DFT results

According to rVV10, a sheet of GeSb2S2Te2 [R3m, No. 160] (1 layer) (remark: doubtful) has an ionisation energy of 6.42 eV.